Computed values

tetragonal Cs3H3Pd (#123); r2SCAN; crystallographic density Dx 4.17 g/cm³; signed distance to the hull of all other phases (positive above) 44 meV atom⁻¹; cohesive energy 2.13 eV per atom